Simulation summary

compound, symmetry, case, theory, remark, result
sphalerite (zinc sulphide), -, "V_S, lowest-energy structure taken separately for each charge", HSE06, not checked against measurements, "thermodynamic transition level ε(+2/0) relative to the valence band maximum at a hydrostatic volumetric strain of -1.5% 1.664 eV; thermodynamic transition level ε(+2/0) relative to the valence band maximum at a hydrostatic volumetric strain of +1.5% 1.946 eV; defect level (+2/0) above E_v with -2% biaxial strain in the (001) plane, in the energetically preferred orientation 1.599 eV; defect level (+2/0) above E_v with +2% biaxial strain in the (001) plane, in the energetically preferred orientation 1.869 eV; (+2/0) charge transition level above the VBM at -1% strain under uniaxial stress along [110], most favorable defect orientation 1.718 eV; (+2/0) charge transition level above the VBM at +1% strain under uniaxial stress along [110], most favorable defect orientation 1.813 eV"
gas-phase reaction CoCp(CO)(NMe3) → CoCp(CO) + NMe3, -, -, a collision-limit estimate on ωB97M(2)//PBE0-D3(BJ), not checked against measurements; a ground state's spin is unsure, log10 of an upper bound on the high-pressure rate constant in s⁻¹ at 200 °C 10.8; log10 of an upper bound on the high-pressure rate constant in s⁻¹ at 300 °C 12.0; log10 of an upper bound on the high-pressure rate constant in s⁻¹ at 400 °C 12.9
alpha-quartz SiO2, P3221, "Ga on Si's site, net spin 1 μB at charge 0 and 0 μB at charge -1", DD-r²SCAN, such values missed their lab check, photoluminescence linewidth at 0 K for recombination of a conduction-band electron with the defect in charge state 0 0.75 eV; emission FWHM at 0 K for hole capture in charge state -1 0.67 eV
one V atom on free-standing monolayer 1H-TaS2 with one S vacancy in the upper face, -, where it lands from above, rev-vdW-DF2, -, net Bader charge of V 0.68 e; Hirshfeld spin moment of V 1.15 μB; total magnetic moment 1.05 μB; nearest-neighbour V–S distance 2.29 angstrom; nearest-neighbour V–Ta distance 2.61 angstrom
OsO3F + F⁺ + 2e⁻ channel in the electron ionization of gas-phase OsO3F2, -, -, B2GP-PLYP-D3(BJ)//ωB97X-D3(BJ), not checked against measurements, thermochemical threshold at 0 K 20.91 eV
clean Si0.25Ge0.75(001)-2×1, -, "band of the symmetric Si-Cl stretch of Cl bonded to Si (mixed with the Si-Si stretch of SiH bonded to two Cl and Si; one mode per cell) at the reacting site after the step SiH2Cl2(g) → SiHCl2* + H* (at the two atoms of one dimer (bare Si and bare Si)), simulation cell of 2.5 nm²", rev-vdW-DF2, the product may have lower forms, bond length averaged over the stretching bonds 2.076 angstrom
bixbyite dysprosia, -, "Ga_Dy, Wyckoff 8a site, 6-fold coordinated by O, mean neighbour distance 2.28 Å", G0W0 from r²SCAN + r²SCAN relaxation energies, the host's gap may be too narrow; the carriers probably lie mostly on the host's atoms; not converged with the cell's size; not checked against measurements; 4f levels left out, (0/2-) charge transition level above the VBM 4.87 eV
germanium, -, "Be_i, at the global minimum of its migration energy profile", HSE06, the same calculation in r2SCAN missed its lab check, "algebraically smallest eigenvalue of P_ij, the elastic dipole tensor, in the +2 charge state with E_F at the valence-band edge (positive if the crystal expands) 4.3 eV; intermediate principal value of the elastic dipole tensor (positive = expansive) for charge state +2, Fermi level at the VBM 4.3 eV; elastic dipole tensor, max. principal value (q = +2, E_F at VBM, > 0 for expansion) 7.6 eV"
amorphous InGaZnO4 of low density (5.24 g/cm³), -, "O atom (neighbours Ga at 1.83 Å (which has 4 O), Zn at 1.91 Å (3 O), In at 2.14 Å (6 O)), defect-free, quenched sample 3, 1 eV broadening, energy scale calibrated to ZnO's measured peak", r²SCAN with a full core hole, not checked against measurements; a learned potential made the glass, cross section at the 1st of 2 maxima in the O K-edge NEXAFS spectrum 1.12 Mb; cross section at the 2nd of 2 maxima in the O K-edge NEXAFS 0.77 Mb
amorphous Al2O3 with 7.2 OH per nm², -, "reaction O-H* + CoCp2 → O-Co(C5H5)* + CpH (CoCp2 = bis(cyclopentadienyl)cobalt), 1.11 nm² cell", HSE06-D3(BJ)//r²SCAN+rVV10, not checked against measurements; one patch of a glass that a learned potential made; the slab has a lower form, "ΔE, separated reactants → adsorbed products 0.06 eV"
atomic Si adsorbate/CoAl(110) (mixed Al/Co termination), -, -, rev-vdW-DF2, -, "shortest Si-Co distance (adsorbate Si, surface Co) 2.20 angstrom; shortest Si-Al distance (adsorbate Si, surface Al) 2.67 angstrom"
Al2O3 on GaN(0001), -, Ga atom (bonded to 3 N at 1.99 to 2.03 Å and 1 Al at 2.69 Å; 1.6 Å from the defect's centre; 0.7 Å into the GaN from the interface at the Ga face (0001) of GaN) at an O vacancy (charge 0; 0.8 Å into the amorphous Al2O3 from the interface at the Ga face (0001) of GaN) in a stack, r²SCAN ΔSCF on HSE06 geometries, atoms' shifts narrowly missed their lab check; one small model of the interface; the glass has partly ordered, Ga 2p XPS peak shift towards higher binding energy from the mean peak position inside defect-free GaN -0.44 eV
TiN(001)/a-Al2O3/TiN(001) stack with 5.2 extra O atoms per nm², -, O atom (bonded to 3 Al at 1.77 to 1.90 Å; 2.4 Å from the defect's centre; 4.1 Å into the amorphous Al2O3 from the electrode's outer plane) at an O vacancy (3.8 Å into the amorphous Al2O3 from the electrode's outer plane) in a stack, PBEsol ΔSCF on r²SCAN geometries, "atoms' shifts narrowly missed their lab check; one small model of the interface; the stack has a lower, rebuilt form", ΔE_B(O 1s) relative to the same atom in the defect-free system 0.61 eV; initial-state contribution to the O 1s core-level shift relative to the same atom without the defect 0.80 eV; final-state contribution to the O 1s core-level shift relative to the same atom without the defect -0.19 eV
gas-phase dissociative electron attachment e⁻ + MoEtCl4 → MoEtCl3⁻ + Cl, -, -, r²SCAN-D4//ωB97X-D3(BJ), not checked against measurements, thermochemical threshold at 0 K 0.25 eV
amorphous In-Zn oxide (In:Zn = 1:1), -, "O atom (bonded to 3 In and 1 Zn; 2.84 Å from the defect) at an O vacancy (charge +2; the missing O was bonded to 1 In and 3 Zn; nearest metals Zn at 2.3 Å, Zn at 2.3 Å, Zn at 2.5 Å, In at 2.5 Å and Zn at 3.0 Å)", HSE06 on r²SCAN geometries, such values missed their lab check; a learned potential made the glass, ¹⁷O C_Q 2.90 MHz
reaction TaBr* → Ta* + Br* on N-terminated ε-TaN(10-11), -, -, harmonic transition-state theory on rev-vdW-DF2, this method missed its lab check on barriers, "log10(k_1/s⁻¹), forward step, T = 200 °C 6.6; log10(k_1/s⁻¹), forward step, T = 300 °C 7.6; log10(k_1/s⁻¹), forward step, T = 400 °C 8.3; common logarithm of the rate constant of the back reaction in s⁻¹ per site, at 300 °C and unit coverages 11.1"
gaseous Al(CH2SiMe3)Cl2, -, name: dichloro(trimethylsilylmethyl)aluminium, PBE0-D3(BJ)//ωB97X-D3(BJ), not checked against measurements, IP_ad (cation rearranges during geometry optimization) 8.82 eV; adiabatic electron affinity (EA_a) 0.97 eV; E(neutral) − E(anion) at the anion's equilibrium geometry 2.05 eV
pristine W(110), -, "MoO2Cl2 adsorbed on a full inhibitor layer of dichlorodimethylsilane (bound by SiMe2Cl2 → SiC2H6* + 2 Cl*; 2.0 per nm²), less one molecule per cell,, in-plane cell area 1.48 nm², pressure of the gas 10 Pa", transition-state theory on optB88-vdW//r²SCAN+rVV10, not checked against measurements; with estimated vibrations, "log10 θ_eq of the intact molecule at 400 °C, neglecting reactions 0.0"
pristine Cu(111), -, "reaction HfCp2Cl2 → Hf(C5H5)2Cl* + Cl* (HfCp2Cl2 = dichlorobis(cyclopentadienyl)hafnium) at a full inhibitor layer of aniline (bound by aniline → C6H6N* + ½ H2; 5.4 per nm²), less one molecule per cell,, in-plane cell area 1.48 nm², pressure of the gas 10 Pa", transition-state theory on r²SCAN+rVV10, "not checked against measurements; a product has no bond to the surface, and might desorb; a surface atom is drawn up, over an unknown barrier; from a constrained structure, not a true saddle; the product can fall back, so it assumes a further step that takes 1 s; with estimated vibrations", "common logarithm of the net per-site reaction rate in s⁻¹ at 150 °C, competition from other reactions ignored -32.1; common logarithm of the net per-site reaction rate in s⁻¹ at 250 °C, competition from other reactions ignored -28.5; common logarithm of the net per-site reaction rate in s⁻¹ at 350 °C, competition from other reactions ignored -26.1"
amorphous ternary oxide containing gallium and zinc in a mole ratio of 5 to 1, -, "O atom (of a hydroxyl; neighbours Ga at 1.90 Å (which has 4 O), Ga at 1.93 Å (5 O); H at 0.996 Å; 1.0 Å from the defect) at an O vacancy holding two H (charge +2; as one H on metal and a hydroxyl; the missing O was bonded to 2 Ga and 2 Zn; nearest metals Ga at 1.8 Å, Zn at 2.2 Å, Ga at 2.3 Å, Zn at 2.5 Å and Ga at 3.2 Å)", LAK ΔSCF on r²SCAN geometries, "a learned potential made the glass; without the cell's charged background, about 0.2 eV higher per unit of positive charge", XPS chemical shift ΔE_b of the O 1s level relative to its mean in the defect-free film 1.09 eV
adlayer of Me-amd on Si-terminated CoSi2(111), -, "1.49 nm² cell, Me-amd: N,N'-dimethylacetamidinate", rev-vdW-DF2, "at best metastable in rev-vdW-DF2; a forced packing, past saturation", work function at an adsorbate density of 4.7 nm⁻² 2.90 eV; mean atoms-in-molecules (Bader) net charge per adsorbate at 4.7 per square nanometre -0.78 e
"trisilylamine adsorbed on fluorinated monoclinic HfO2(001), with 7.6 bridging F per nm²", -, "coverage 0.95 per nm², reacted: split into Si2NH6 (on Hf) and SiH3 (on O), 1 Si-N bond opened", ωB97M-V//r²SCAN+rVV10, "not checked against measurements; one of several forms of this termination; the surface is metastable, as it has a lower form; other products may be lower", "energy of reactive adsorption from the gas phase, negative for exothermic adsorption -1.42 eV"
an isolated pair of neutral B and Ti atoms, -, "lowest electronic state found, relative to the separate atoms", scalar-relativistic MP2, not checked against measurements, pair potential V(r) at r = 1.5 Å -0.917 eV
the reaction Ru(acac)2(CO)2(g) + 25 O3(g) → Ru(s) + 12 CO2(g) + 25 O2(g) + 7 H2O(g), -, acac: acetylacetonate, ωB97M-V with measured sublimation enthalpies, this method missed its lab check, "change in enthalpy on reaction, ΔH, at 298 K -101.43 eV"
pristine Ru(0001) compared to β-Si3N4(0001) bearing OH (6.0 nm⁻²) and NH (6.0 nm⁻²), -, "initial uptake of tricarbonyl(trimethylenemethane)ruthenium after the inhibitor aniline (100 Pa; a layer with a one-molecule gap in each cell wherever it stays), under 10 Pa of precursor", transition-state theory on rev-vdW-DF2//r²SCAN+rVV10 (no better than guessing on published processes), "this method missed its lab check on sticking probabilities; first steps on ideal surfaces, not a film's selectivity; the limits are for a further step that takes 1 s or no time; the slab has a lower form; this approach missed its lab check on selectivity; uptake on Ru(0001) may be too high; uptake on hydroxylated Si3N4 may be too low", lower-bound estimate of the decadic logarithm of the uptake-rate ratio of Ru(0001) to hydroxylated Si3N4 at 250 °C 13.0; lower-bound estimate of the decadic logarithm of the uptake-rate ratio of Ru(0001) to hydroxylated Si3N4 at 350 °C 11.6; upper bound of log10 of the Ru(0001)-to-hydroxylated-Si3N4 uptake-rate ratio at 250 °C 15.4; upper bound of log10 of the Ru(0001)-to-hydroxylated-Si3N4 uptake-rate ratio at 350 °C 14.6
Si(001)-(2×1) with all other surface sites capped by Cl, -, "reaction Si2H6(g) → SiH3* + SiH3* (dissociative adsorption) at the two atoms of one dimer (bare Si and bare Si), surface supercell of 2.36 nm²", transition-state theory on HSE06-D3(BJ)//r²SCAN+rVV10 with a CCSD(T) cluster correction, r2SCAN+rVV10 missed its lab check on barriers, "base-10 logarithm of the per-site rate (s⁻¹, per free site) of barrier crossing from the gas at 1 Torr and 400 °C 2.2; base-10 logarithm of the per-site rate (s⁻¹, per free site) of barrier crossing from the gas at 1 Torr and 600 °C 2.1; base-10 logarithm of the per-site rate (s⁻¹, per free site) of barrier crossing from the gas at 1 Torr and 800 °C 2.1; base-10 logarithm of the per-site rate (s⁻¹, per free site) of barrier crossing from the gas at 1 Torr and 1000 °C 2.1; log10(k/s⁻¹) from the adsorbed state at 400 °C 8.3; log10(k/s⁻¹) from the adsorbed state at 600 °C 9.1"
"magnesium- and silicon-codoped wurtzite GaN, with 25% and 25% of cation sites occupied, respectively", -, "unstressed, disorder represented by a single Ga24Mg12Si12N48 quasirandom cell", PBEsol, not checked against measurements, piezoelectrically stiffened longitudinal sound velocity along the c axis 8.54 km/s
gas-phase dissociative ionization e⁻ + SnMeBr2 → SnBr2 + CH3⁺ + 2 e⁻, -, -, PBE0-D3(BJ)//ωB97X-D3(BJ), not checked against measurements, thermochemical threshold at 0 K 11.02 eV
isolated Te⁰–Xe⁰ atom pair, -, "lowest state found, E(AB) − E(A) − E(B)", scalar-relativistic r²SCAN, not checked against measurements, pair potential V(r) at r = 3.75 Å -0.005 eV
tetragonal rutile stannic oxide, -, "Nb_Sn, direction-averaged, q = +1, n_def = 1e20 cm⁻³, carrier-phonon scattering not included", PBEsol (partly with r²SCAN force constants) + T-matrix and Boltzmann transport, the same calculation in r2SCAN missed its lab check on dopants that give free carriers; the defect's scattering is probably a little low; the change in the bonds probably reaches beyond the atoms calculated, reduction in lattice thermal conductivity at room temperature 13 %; additional thermal resistivity at room temperature 4.0 m K/kW
TaNi2TeSe, Pnma, r2SCAN-optimized geometry with lattice parameters b < a < c, r²SCAN with spin–orbit coupling, "without dispersion, so weakly bound layers or chains may lie too far apart", Fermi velocity averaged over the Fermi surface 3.49 ×10⁵ m/s
gaseous V(OMe)2, -, name: dimethoxovanadium, B2GP-PLYP-D3(BJ)//ωB97X-D3(BJ), not checked against measurements, VIE 7.17 eV; adiabatic ionization energy 7.01 eV